First-principles data

The (110) surface plane of rock-salt SrS [Fm-3m, cubic] (12.9 Å film) was studied in PBE+D3(BJ), where its EA equals 1.9 eV. Within r²SCAN, the (11-20) surface of AlBAs2 [R3m] (9.2 Å film) is found to have an EA of 4.5 eV. Within PBE+D4, the (100) surface plane of CsRbO2 [Imm2, orthorhombic] (6.3 Å film) is found to have an EA of 1.3 eV. The (110) surface plane of rutile GeO2 [P4_2/mnm, tetragonal] (9.4 Å film) was studied in HSE06@PBE, where its EA equals 6.0 eV. The (11-20) surface plane of Ga3AsSb2 [P3m1, trigonal] (4.2 Å film) was studied in PBEsol, where its EA equals 3.9 eV. Measurements on the (110) surface of GaSb (F-43m) find an electron affinity of 4.06 eV (single crystal, (110) face, photoelectric threshold minus gap). Within LDA, the (110) surface plane of zinc-blende GaSb (13.0 Å film) is found to have an EA of 4.2 eV. Within PBEsol, the (010) surface plane of PtPdTe4 [P2_1/c, monoclinic] (6.8 Å film) is found to have an EA of 4.7 eV. Within PBEsol, a slab cut parallel to the (0001) plane of In2O3 (about 10 Å thick) is found to have an EA of 5.2 eV.